Computed values

PBEsol gives trigonal ordered In0.5Al0.5Sb (space group P3m1, #156) (cell parameters taken from GaAlSb2) (remark: doubtful) a CBM effective mass of 0.13 m₀.